| crystal | theory | remark | ΔE_rxn (species adsorbed separately) [eV] |
|---|---|---|---|
| dissociation of adsorbed Co(CH₂CHCH₂) into adsorbed Co(CH₂CHCH) and H on Co(0001) | optB88-vdW//rev-vdW-DF2 | this method puts whole depositions too far uphill | -0.01 |